## Sr<sub>6</sub>Ag<sub>2</sub>In (space group Immm)
r2SCAN results
plasma frequency: 1.86 eV
root mean square (RMS) electron velocity on the Fermi surface: 2.79 ×10⁵ m/s
λ × ρ<sub>0</sub>: 43.6 ×10⁻¹⁶ Ω m²
lowest Drude plasma frequency: 1.50 eV
highest plasma frequency ω<sub>p</sub> in any direction: 2.32 eV
resistivity–mean free path product along the best axis: 30.8 ×10⁻¹⁶ Ω m²

## Pd<sub>9</sub>Au<sub>2</sub>Sn (space group P4/mmm)
r2SCAN results
plasma frequency: 3.89 eV
root mean square (RMS) electron velocity on the Fermi surface: 3.32 ×10⁵ m/s
λ × ρ<sub>0</sub>: 13.4 ×10⁻¹⁶ Ω m²
lowest Drude plasma frequency: 3.44 eV
highest plasma frequency ω<sub>p</sub> in any direction: 4.09 eV
resistivity–mean free path product along the best axis: 12.9 ×10⁻¹⁶ Ω m²

## Ba<sub>3</sub>Ag<sub>3</sub>Al (space group C2/m)
r2SCAN results
plasma frequency: 2.22 eV
root mean square (RMS) electron velocity on the Fermi surface: 3.08 ×10⁵ m/s
λ × ρ<sub>0</sub>: 33.4 ×10⁻¹⁶ Ω m²
lowest Drude plasma frequency: 1.61 eV
highest plasma frequency ω<sub>p</sub> in any direction: 2.63 eV
resistivity–mean free path product along the best axis: 26.6 ×10⁻¹⁶ Ω m²

## TaNbMo6 (space group Amm2)
r2SCAN results
plasma frequency: 6.51 eV
root mean square (RMS) electron velocity on the Fermi surface: 8.10 ×10⁵ m/s
λ × ρ<sub>0</sub>: 10.0 ×10⁻¹⁶ Ω m²
lowest Drude plasma frequency: 6.04 eV
highest plasma frequency ω<sub>p</sub> in any direction: 6.78 eV
resistivity–mean free path product along the best axis: 9.50 ×10⁻¹⁶ Ω m²

## Co<sub>2</sub>NbGa (space group P6<sub>3</sub>/mmc)
r2SCAN results
plasma frequency: 1.65 eV
root mean square (RMS) electron velocity on the Fermi surface: 2.35 ×10⁵ m/s
λ × ρ<sub>0</sub>: 47.4 ×10⁻¹⁶ Ω m²
lowest Drude plasma frequency: 1.61 eV
highest plasma frequency ω<sub>p</sub> in any direction: 1.74 eV
resistivity–mean free path product along the best axis: 42.7 ×10⁻¹⁶ Ω m²

## LaMnRu (space group Imma)
r2SCAN results
plasma frequency: 2.78 eV
root mean square (RMS) electron velocity on the Fermi surface: 2.98 ×10⁵ m/s
λ × ρ<sub>0</sub>: 20.7 ×10⁻¹⁶ Ω m²
lowest Drude plasma frequency: 2.08 eV
highest plasma frequency ω<sub>p</sub> in any direction: 3.10 eV
resistivity–mean free path product along the best axis: 16.6 ×10⁻¹⁶ Ω m²

## Ru5PdGa6 (space group Immm)
r2SCAN results
plasma frequency: 5.00 eV
root mean square (RMS) electron velocity on the Fermi surface: 5.61 ×10⁵ m/s
λ × ρ<sub>0</sub>: 12.0 ×10⁻¹⁶ Ω m²
lowest Drude plasma frequency: 4.51 eV
highest plasma frequency ω<sub>p</sub> in any direction: 5.55 eV
resistivity–mean free path product along the best axis: 10.3 ×10⁻¹⁶ Ω m²

## La<sub>3</sub>Mg<sub>2</sub>Ga<sub>4</sub> (space group C2/m)
r2SCAN results
plasma frequency: 2.42 eV
root mean square (RMS) electron velocity on the Fermi surface: 3.45 ×10⁵ m/s
λ × ρ<sub>0</sub>: 30.2 ×10⁻¹⁶ Ω m²
lowest Drude plasma frequency: 1.74 eV
highest plasma frequency ω<sub>p</sub> in any direction: 2.95 eV
resistivity–mean free path product along the best axis: 21.5 ×10⁻¹⁶ Ω m²

## ZrNbB<sub>2</sub> (space group Amm2)
r2SCAN results
plasma frequency: 4.62 eV
root mean square (RMS) electron velocity on the Fermi surface: 5.40 ×10⁵ m/s
λ × ρ<sub>0</sub>: 13.0 ×10⁻¹⁶ Ω m²
lowest Drude plasma frequency: 3.25 eV
highest plasma frequency ω<sub>p</sub> in any direction: 6.41 eV
resistivity–mean free path product along the best axis: 7.00 ×10⁻¹⁶ Ω m²

## Nd6Mg23C (space group Fm-3m)
r2SCAN results
plasma frequency: 1.76 eV
root mean square (RMS) electron velocity on the Fermi surface: 2.16 ×10⁵ m/s
λ × ρ<sub>0</sub>: 39.8 ×10⁻¹⁶ Ω m²

## RhAg<sub>4</sub>Zn<sub>5</sub> (space group P4/mmm)
r2SCAN results
plasma frequency: 6.91 eV
root mean square (RMS) electron velocity on the Fermi surface: 10.8 ×10⁵ m/s
λ × ρ<sub>0</sub>: 11.6 ×10⁻¹⁶ Ω m²
lowest Drude plasma frequency: 6.54 eV
highest plasma frequency ω<sub>p</sub> in any direction: 7.09 eV
resistivity–mean free path product along the best axis: 10.7 ×10⁻¹⁶ Ω m²

## ScTaB<sub>4</sub> (space group P6/mmm)
r2SCAN results
plasma frequency: 4.57 eV
root mean square (RMS) electron velocity on the Fermi surface: 7.70 ×10⁵ m/s
λ × ρ<sub>0</sub>: 19.0 ×10⁻¹⁶ Ω m²
lowest Drude plasma frequency: 3.76 eV
highest plasma frequency ω<sub>p</sub> in any direction: 4.92 eV
resistivity–mean free path product along the best axis: 16.1 ×10⁻¹⁶ Ω m²

## YMgIn (space group P63/mmc)
r2SCAN results
plasma frequency: 3.10 eV
root mean square (RMS) electron velocity on the Fermi surface: 7.14 ×10⁵ m/s
λ × ρ<sub>0</sub>: 38.5 ×10⁻¹⁶ Ω m²
lowest Drude plasma frequency: 2.81 eV
highest plasma frequency ω<sub>p</sub> in any direction: 3.62 eV
resistivity–mean free path product along the best axis: 29.2 ×10⁻¹⁶ Ω m²

## Ti2Ru3Ga (space group P4/mmm)
r2SCAN results
plasma frequency: 4.66 eV
root mean square (RMS) electron velocity on the Fermi surface: 5.36 ×10⁵ m/s
λ × ρ<sub>0</sub>: 13.4 ×10⁻¹⁶ Ω m²
lowest Drude plasma frequency: 4.64 eV
highest plasma frequency ω<sub>p</sub> in any direction: 4.67 eV
resistivity–mean free path product along the best axis: 11.1 ×10⁻¹⁶ Ω m²

## Y2ScAl (space group P4mm)
r2SCAN results
plasma frequency: 2.16 eV
root mean square (RMS) electron velocity on the Fermi surface: 2.56 ×10⁵ m/s
λ × ρ<sub>0</sub>: 28.8 ×10⁻¹⁶ Ω m²
lowest Drude plasma frequency: 1.84 eV
highest plasma frequency ω<sub>p</sub> in any direction: 2.31 eV
resistivity–mean free path product along the best axis: 26.0 ×10⁻¹⁶ Ω m²

## Y<sub>4</sub>GeSe<sub>3</sub> (space group Cmmm)
r2SCAN results
plasma frequency: 4.35 eV
root mean square (RMS) electron velocity on the Fermi surface: 7.24 ×10⁵ m/s
λ × ρ<sub>0</sub>: 19.5 ×10⁻¹⁶ Ω m²
lowest Drude plasma frequency: 4.26 eV
highest plasma frequency ω<sub>p</sub> in any direction: 4.40 eV
resistivity–mean free path product along the best axis: 19.4 ×10⁻¹⁶ Ω m²

## Na4LiPa3Se8 (space group R-3m)
r2SCAN+rVV10 results
plasma frequency: 0.90 eV
root mean square (RMS) electron velocity on the Fermi surface: 1.39 ×10⁵ m/s
λ × ρ<sub>0</sub>: 90.3 ×10⁻¹⁶ Ω m²
lowest Drude plasma frequency: 0.58 eV
highest plasma frequency ω<sub>p</sub> in any direction: 1.02 eV
resistivity–mean free path product along the best axis: 70.3 ×10⁻¹⁶ Ω m²

## Ba<sub>2</sub>Sr<sub>3</sub>Mg<sub>4</sub> (space group P-3m1)
r2SCAN results
plasma frequency: 2.52 eV
root mean square (RMS) electron velocity on the Fermi surface: 3.21 ×10⁵ m/s
λ × ρ<sub>0</sub>: 27.1 ×10⁻¹⁶ Ω m²
lowest Drude plasma frequency: 2.38 eV
highest plasma frequency ω<sub>p</sub> in any direction: 2.79 eV
resistivity–mean free path product along the best axis: 21.8 ×10⁻¹⁶ Ω m²

## Rb<sub>12</sub>KO<sub>7</sub> (space group R-3)
r2SCAN+rVV10 results
plasma frequency: 0.51 eV
root mean square (RMS) electron velocity on the Fermi surface: 0.71 ×10⁵ m/s
λ × ρ<sub>0</sub>: 142 ×10⁻¹⁶ Ω m²
lowest Drude plasma frequency: 0.25 eV
highest plasma frequency ω<sub>p</sub> in any direction: 0.81 eV
resistivity–mean free path product along the best axis: 61.1 ×10⁻¹⁶ Ω m²

## MgZr<sub>3</sub>NiIr<sub>2</sub>Al<sub>2</sub> (space group Amm2)
r2SCAN results
plasma frequency: 3.44 eV
root mean square (RMS) electron velocity on the Fermi surface: 3.65 ×10⁵ m/s
λ × ρ<sub>0</sub>: 17.2 ×10⁻¹⁶ Ω m²
lowest Drude plasma frequency: 2.10 eV
highest plasma frequency ω<sub>p</sub> in any direction: 5.02 eV
resistivity–mean free path product along the best axis: 8.80 ×10⁻¹⁶ Ω m²

## HfFe<sub>4</sub>Si<sub>2</sub> (space group Pnnm)
r2SCAN results
plasma frequency: 1.78 eV
root mean square (RMS) electron velocity on the Fermi surface: 1.84 ×10⁵ m/s
λ × ρ<sub>0</sub>: 31.5 ×10⁻¹⁶ Ω m²
lowest Drude plasma frequency: 1.25 eV
highest plasma frequency ω<sub>p</sub> in any direction: 2.06 eV
resistivity–mean free path product along the best axis: 24.2 ×10⁻¹⁶ Ω m²

## ScPd<sub>4</sub>Zn<sub>5</sub> (space group P4/mmm)
r2SCAN results
plasma frequency: 4.73 eV
root mean square (RMS) electron velocity on the Fermi surface: 5.35 ×10⁵ m/s
λ × ρ<sub>0</sub>: 13.1 ×10⁻¹⁶ Ω m²
lowest Drude plasma frequency: 3.37 eV
highest plasma frequency ω<sub>p</sub> in any direction: 5.28 eV
resistivity–mean free path product along the best axis: 10.3 ×10⁻¹⁶ Ω m²

## Sc<sub>8</sub>ZnGa<sub>2</sub> (space group C2/m)
r2SCAN results
plasma frequency: 1.31 eV
root mean square (RMS) electron velocity on the Fermi surface: 1.48 ×10⁵ m/s
λ × ρ<sub>0</sub>: 46.0 ×10⁻¹⁶ Ω m²
lowest Drude plasma frequency: 1.19 eV
highest plasma frequency ω<sub>p</sub> in any direction: 1.37 eV
resistivity–mean free path product along the best axis: 41.7 ×10⁻¹⁶ Ω m²

## La<sub>4</sub>RhSn<sub>2</sub> (space group P2<sub>1</sub>/m)
r2SCAN results
plasma frequency: 1.41 eV
root mean square (RMS) electron velocity on the Fermi surface: 2.39 ×10⁵ m/s
λ × ρ<sub>0</sub>: 62.3 ×10⁻¹⁶ Ω m²
lowest Drude plasma frequency: 1.03 eV
highest plasma frequency ω<sub>p</sub> in any direction: 1.77 eV
resistivity–mean free path product along the best axis: 40.1 ×10⁻¹⁶ Ω m²